Calculated properties

Ti₂S₃ [C2/m], (131) surface; r2SCAN; work function 4.50 eV
Ag₂MgScF₇ [Imm2]; HSE06; calculated least direct gap 4.20 eV